DFT results

| Crystal | Space group | Functional | Result |
|---|---|---|---|
| YZnGe2 | I4/mmm | r2SCAN meta-GGA | d_NN(Zn–Ge) 2.59 Å; minimum Ge–Ge interatomic distance 2.83 Å; d_NN(Y–Ge) 2.98 Å |
| orthorhombic GaZnKF6 | Imma | r2SCAN meta-GGA | valence-band separation E_v1 − E_v2 0.65 eV |